Calculated properties

| Compound | Space group | Case | Method | Remark | Result |
|---|---|---|---|---|---|
| clean (001) face of ZrO2 in the monoclinic phase | - | etch step *ZrBr + HBr(g) → *ZrBr-Br + H (on 1 O), where Br is shared with Zr (HBr splitting its H-Br bond; once the site has reacted with 1 HBr), cell area 1.07 nm² | r2SCAN+rVV10 | the saddle may be that of another motion; the surface is metastable, as it has a lower form; charges from the smooth valence density | total Bader charge of the atoms that came from the gas (at the transition state) 0.01 e |
| a 2-atom Nb cluster on W(110), with half a layer of O in threefold hollows (2×1) | - | lowest form found, including any reaction with the surface | RPBE | the same calculation in r2SCAN+rVV10 missed its lab check; it reacts with the surface, and a lower structure may well be missing | binding energy per atom against isolated adatoms (positive if bound) 1.01 eV; energy per atom relative to the bulk metal -0.13 eV; binding energy per atom against free atoms (positive if bound) 6.51 eV |
| SiO2 on Si(110) | - | Si atom (bonded to 1 O at 1.72 Å, 1 H at 1.73 Å and 3 Si at 2.32 to 2.36 Å; bonded to the added H; 1.2 Å into the Si from the interface) at interstitial H (charge -1; 2.6 Å into the Si from the interface) in a stack | r2SCAN ΔSCF on HSE06 geometries | atoms' shifts narrowly missed their lab check; one small model of the interface; the frozen core made Si's shifts 12% too large in test molecules | core-level Si 2p binding-energy shift (relative to the same atom without the defect) -1.04 eV |
| Pt(111)/monoclinic HfO2(010)/Pt(111) stack | - | O atom (bonded to 4 Hf at 2.14 to 2.25 Å; 3.6 Å from the defect's centre; 4.2 Å into the monoclinic HfO2(010) from the electrode's outer plane) at F on O's site (2.4 Å into the monoclinic HfO2(010) from the electrode's outer plane) in a stack | PBEsol ΔSCF on r2SCAN geometries | atoms' shifts narrowly missed their lab check; one small model of the interface; the oxide's binding energies are probably too high | core-level O 1s binding energy (from the Fermi level, calibrated to one measured line) 530.54 eV |
| reaction Co(Me-amd)2(g) + 5/4 SiH4(g) → Co(s) + 5/4 [CH3][N]1[SiH]2[N]([CH3])[C]12[CH3](g) + 3/2 CH2NH(g) + 3/2 CH4(g) | - | Me-amd: N,N'-dimethylacetamidinate | r2SCAN+rVV10//rev-vdW-DF2 | this method missed its lab check, putting depositions too far uphill | electronic reaction energy -0.05 eV; reaction free energy with each gas at 1 bar (200 °C) -1.40 eV; reaction free energy with each gas at 1 bar (300 °C) -1.70 eV; reaction free energy with each gas at 1 bar (400 °C) -1.99 eV |
| zircon-type ZrSiO4 | - | N replacing O, overall spin moment 0 μB when the defect charge is +5, 1 μB when it is +4, metastable arrangement when it is +4 | HISS | it has rearranged away from the named sites; the same atoms are lower as another defect; an unsure charge correction; such values missed their lab check | vertical emission energy if radiative (electron capture at charge +5) 4.17 eV; vertical photoionization energy (hole release from charge +5) 3.24 eV |
| reaction Co(iPr-dad)2(g) + 2 SiH3CH3(g) → CoSi2(s) + 2 CH3CCH(g) + 4 C2H4(g) + 4 HCN(g) + 8 H2(g) | - | iPr-dad: 1,4-diisopropyl-1,4-diazabutadiene | RPBE//rev-vdW-DF2 | this method missed its lab check, putting depositions too far uphill | electronic reaction energy 10.92 eV; reaction free energy with each gas at 1 bar (200 °C) -1.42 eV; reaction free energy with each gas at 1 bar (300 °C) -3.59 eV; reaction free energy with each gas at 1 bar (400 °C) -5.76 eV |
| Si(111):H (one H per top Si atom) after exchange of 7.8 H per nm² for F | - | one impact of a neutral 50 eV Ar atom, perpendicular incidence, path 1.72 Å from F lying 1.6 Å above the top and 1.72 Å from Si lying at the top itself, slab temperature 0 K, depths referenced to the highest host atom, positive downward | r2SCAN molecular dynamics | one trajectory, not a mean | gain in potential energy (at 0.8 fs) -0.02 eV; gain in potential energy (at 5 fs) 0.07 eV; gain in potential energy (at 9.2 fs) 0.75 eV; gain in potential energy (at 13.4 fs) 2.72 eV; gain in potential energy (at 17.7 fs) 4.43 eV; gain in potential energy (at 22.1 fs) 7.23 eV |
| gaseous C6F14 | - | name: perfluorohexane | binary-encounter-Bethe (BEB) theory on G0W0 levels//ωB97X-D3(BJ) | not checked against measurements | electron-impact ionization rate coefficient (Maxwellian electrons, kT = 2 eV) 3.8e-17 m³/s; electron-impact ionization rate coefficient (Maxwellian electrons, kT = 3 eV) 7.2e-16 m³/s; electron-impact ionization rate coefficient (Maxwellian electrons, kT = 5 eV) 9.5e-15 m³/s; electron-impact ionization rate coefficient (Maxwellian electrons, kT = 10 eV) 8.6e-14 m³/s |
| RuTi | Pm-3m | vacancy-mediated migration of Re, substituting for Ru, as a complex with a vacant Ru site | optB86b-vdW on r2SCAN geometries | not checked against measurements | solute-vacancy binding energy (positive if they attract) 0.00 eV |
| rhombohedral yttrium oxyfluoride | R-3m | K replacing Y | DD-RSH-CAM | the carriers may be the host's own; a charge may not be stable; the host's gap may be too wide | transition level above valence band (+2/+1) 1.90 eV; transition level below conduction band (+2/+1) 6.62 eV |
| β-Si3N4(0001) with 6.0 NH2 and 6.0 NH per nm² | - | etch step (*N)SiF3 + H2S(g) → *NH + SiF3(SH)(g) (H2S breaking the last Si-N back bond; once the site has reacted with 2 HF; the site also has a dative bond), 1.50 nm² cell | rev-vdW-DF2//r2SCAN+rVV10 | not checked against measurements; other bonds change too; the reference surface relaxed to a lower form | reaction energy (from the separated reactants to the separated products) 0.33 eV; reaction energy (from the separated reactants to the adsorbed products, before desorption) -0.41 eV; desorption energy of the gaseous product 0.74 eV |
| α-quartz germania | P3121 | vacancy-H pair (V(Ge)–H(i)), charge -1, C1 symmetry, local vibrational mode: the highest of 5, mainly a stretch of O-H | RPBE at r2SCAN's lattice | rough, as the stretch pulls hard on its neighbours | harmonic wavenumber (72-site cell, one k-point) 2723 cm-1 |
| Cu(hfac)(cod) adsorbed on Al-terminated θ-CuAl2(001) precovered with 3.8 CH3 per nm² | - | 1.83 nm² cell, cod: 1,5-cyclooctadiene, hfac: hexafluoroacetylacetonate | rev-vdW-DF2 | the surface itself rearranges; a bond is so stretched that an adsorbate may be little more than its pieces; an adsorbed state may be short-lived; it may split as it lands; the search may have missed a lower arrangement of the layer | longest C-F bond length within the adsorbate 1.38 Å |
| fluorinated (-111)-oriented slab of monoclinic ZrO2 with 18.0 × 10¹⁴ fluorine atoms per cm² | - | reaction Zr(OiPr)4* → Zr vacancy + Zr(OiPr)4(g) at a top Zr atom (originally bonded to 6 F; already out on the surface, 6.4 Å from its lattice site), on a reconstructed surface, cell area 1.33 nm² | r2SCAN+rVV10 | not checked against measurements; includes a rearrangement of the surface; the surface has many rebuilt forms, and lower ones may exist; the surface is metastable, as it has a lower form | desorption energy of the etch product 4.14 eV |
| ZB indium phosphide | - | Se replacing P, global-minimum configuration found for each charge state | DFT (r2SCAN) | - | relaxation volume (charge +1, Fermi level at the valence band top) 8.8 Å³; relaxation volume (charge +1, Fermi level at the conduction band bottom) 22.5 Å³; slope of the formation energy with tensile biaxial strain in the (001) plane (charge +1, Fermi level at the valence band top) -34 meV/%; slope of the formation energy with tensile strain under uniaxial stress along [110] (charge +1, Fermi level at the valence band top) -17 meV/% |
| wurtzite gallium nitride | P63mc | Li-Sn pair (Li(Ga)–Sn(Ga)), charge -1, atom: N with 2 Ga at 1.90 Å, 1 Sn at 1.99 Å and 1 Li at 2.05 Å, 2.0 Å from the defect | HSE06 ΔSCF on r2SCAN geometries | such values missed their lab check | core-level N 1s binding-energy shift (relative to the perfect crystal) -0.89 eV |
| gaseous MoCl(CO)5 | - | name: pentacarbonylchloromolybdenum | G0W0@ωB97X-D3(BJ)//ωB97X-D3(BJ) | not checked against measurements | binding energy of occupied level 1 (counted from the highest, with levels of like energy grouped) 8.0 eV; binding energy of occupied level 2 (counted from the highest, with levels of like energy grouped) 8.3 eV; binding energy of occupied level 3 (counted from the highest, with levels of like energy grouped) 8.6 eV; binding energy of occupied level 4 (counted from the highest, with levels of like energy grouped) 9.0 eV; binding energy of occupied level 5 (counted from the highest, with levels of like energy grouped) 10.3 eV; binding energy of occupied level 6 (counted from the highest, with levels of like energy grouped) 10.8 eV |
| third TS in the Ti-O bond-breaking reaction between HF2⁻(aq) and the TiO2 model cluster Ti(OH)3-OTi(OH)3 | - | 4 further explicit waters, etchant at 1 mol/L, a path on which the metal first binds the new group; at this point: Ti-O breaks | ωB97M-V/SMD//B3LYP-D4 | - | Ti-O Wiberg bond order (bond to the leaving group) 0.06; intrinsic atomic orbital charge on the central Ti 1.43 e; intrinsic atomic orbital charge on the leaving O -0.69 e |
| regular O atom near the interface of amorphous SiO2 on rutile SnO2(101) | - | 5.8 Å into the amorphous SiO2 from interface 1, total charge +1, reaction: O-H → H on another O, sought towards the channel's middle | HISS | one path at one site in one model; not checked against measurements | forward barrier 0.63 eV; reverse barrier 1.13 eV; reaction energy (final less initial state) -0.50 eV |
| amorphous Ga-Zn-O with Ga:Zn = 1:5 | - | O atom (neighbours Ga at 1.90 Å (which has 4 O), Ga at 2.02 Å (5 O), Zn at 2.06 Å (4 O), Zn at 2.12 Å (4 O); 3.36 Å from the defect) at an O vacancy (charge +2; the missing O was bonded to 1 Ga and 2 Zn; nearest metals Zn at 1.8 Å, Zn at 1.8 Å, Ga at 2.9 Å, Zn at 3.1 Å and Zn at 3.5 Å), 1 eV smearing, energy calibration from the experimental ZnO peak position | r2SCAN with a full core hole | such values missed their lab check; a learned potential made the glass | onset of the O K-edge absorption (where the cross-section reaches 0.25 Mb) 532.16 eV; centroid of the O K-edge absorption (over 528 to 548 eV) 538.57 eV; peak energy of the O K-edge absorption (1st of 3 peaks) 533.8 eV; peak energy of the O K-edge absorption (2nd of 3 peaks) 536.9 eV; peak energy of the O K-edge absorption (3rd of 3 peaks) 539.3 eV |
| SiCl4 adsorbed on the N(CH3)2-precovered Si-terminated Mo3Si(110) surface (3.7 N(CH3)2/nm²) | - | supercell area of 1.35 nm² | rev-vdW-DF2 | the search may have missed a lower arrangement of the layer | net Bader charge on the adsorbate -0.01 e; work function change on adsorption 0.02 eV; highest harmonic wavenumber of the adsorbate 591 cm-1 |
| IGZO (InGaZnO4) | P2/m | N-W pair (N(O)–W(In)), Ga and Zn ordered in rows, charge +1, spin 1/2, on the In site with 6 O at a mean 2.19 Å and the O site with 1 Ga and 3 In at a mean 2.15 Å, about Cs symmetry, nucleus: O with 1 Ga at 1.96 Å and 3 In at 2.18 to 2.22 Å, 4.09 Å from the atom with the most spin, mean of 2 alike | PBEsol on HSE06 geometries | sensitive to the k-mesh | isotropic ¹⁷O hyperfine coupling a -18.2 MHz; axial ¹⁷O hyperfine coupling b (A∥ = a + 2b) -1.63 MHz; quadrupole coupling eQVzz/h of ¹⁷O -1.51 MHz; net spin on the atom (in its Voronoi cell) 0.013 electrons |
| ML MoS2 | - | one impact of a neutral 5 eV O atom, at normal incidence, aiming point 0.1 Å from the highest-lying Mo atom, impact line 1.77 Å from a top S and 1.80 Å from another top S, slab temperature 0 K, depths taken below the host's highest atom, negative above it | r2SCAN molecular dynamics | the total energy wasn't well conserved; one trajectory, not a mean | gain in potential energy (at 73.6 fs) 2.13 eV; gain in potential energy (at 94.7 fs) 2.45 eV; gain in potential energy (at 220 fs) -0.60 eV; gain in potential energy (at 303 fs) 1.83 eV; gain in potential energy (at 410.3 fs) 2.54 eV; gain in potential energy (at 564.8 fs) 0.54 eV |